First-principles data

We ran DFT-r2SCAN on an As atom occupying a Si lattice site (As_Si) in tetragonal LaAg2Si2 (I4/mmm) (1-in-10 replacement) and found that its density of states within about 0.4 eV of the Fermi level is 0.232 states/eV per atom.
We ran DFT-PBEsol on a neutral missing In atom (v_In) (site 2 of 3) in monoclinic In5AlP6 (C2) (periodic cell with 36 atoms) (remark: doubtful: it relaxed to a cell whose proportions differ from the given one's by over 8%) and found that its calculated widest gap near the Fermi level is 0.872 eV and its calculated gap between filled and empty levels is 0.000 eV.
When a (10-10) film of LiTl2TiCl6 (thickness t ≈ 12 Å (ordered-cell indices), Br substitution at the outermost Cl sites) is calculated with DFT-HSE06, the ionization energy is 5.85 eV.
We ran DFT-HSE06 on hexagonal Sc4As3Te (P6_3/mmc) and found that its elastic constant C33 is 143.9 GPa, its elastic constant C44 is 69.73 GPa and its Poisson's ratio (Hill average) is 0.229.
We ran DFT-PBEsol on monoclinic MgZr2(10-11) surface (C2/m) (t_film = 13.7 Å) and found that its work function is 3.86 eV.
When a Si atom occupying a C lattice site (Si_C) in hexagonal WC (Si doping level: 5.56%) is calculated with TM, the density of states within about 0.4 eV of the Fermi level is 0.179 states/eV per atom.
We ran PET-MAD-S 1.6 (machine-learned potential) on a neutral missing Se atom (v_Se) (site 5 of 8) in trigonal ordered Hf0.8Zr0.2Se1.6Te0.4 (P3m1) (relative to the pure elements, supercell of 45 atoms) (remark: doubtful: it includes the strain energy of another functional's geometry) and found that its formation energy is 3.04 eV.
When tetragonal ThAsS(100) surface (P4/nmm) (t_film = 4.0 Å) is calculated with DFT-r2SCAN, the mean distance to the nearest neighbour is 2.833 Å, the distance between the film's outermost nuclei is 2.877 Å and the shortest distance between two atoms is 2.773 Å.
When triclinic In3GaAl2AsSb5 (P1) is calculated with DFT-PBEsol, the energy of mixing from Ga4Al2AsSb5 and In4Al2AsSb5 in the C2 structure is 1.149 meV/atom.
When tetragonal Nb4VIr5(110) surface (P4/mmm) (t_film = 8.0 Å) is calculated with DFT (LDA), the density of states within about 0.2 eV of the Fermi level is 1.109 states/eV per atom.
We ran DFT-r2SCAN on tetragonal Ti6CON (P4_2nm) and found that its density of states within about 0.4 eV of the Fermi level is 0.483 states/eV per atom, its shear modulus (Hill average) is 104.7 GPa, its Young's modulus (Hill average) is 267.9 GPa and its Poisson's ratio (Hill average) is 0.279.
When the (100) surface of Zr4TiIn3 (I4/mmm) (6.5 Å film) is calculated with DFT-HSE06, the work function is 3.81 eV.